Crystal; Case; Method; Remark; Average backbond length to Ni before the modification for surface Al bound to 4 of the added O (intact backbonds only) [angstrom]; Post-modification average Al–Ni back-bond distance (unbroken bonds) at surface Al sites with 4 added O [angstrom]
O-covered NiAl(110) at a coverage of 26.0 O atoms/nm², starting from the clean surface; 0.92 nm² supercell; r2SCAN+rVV10; a rebuilt layer, which a real surface needn't reach; 2.533; 3.014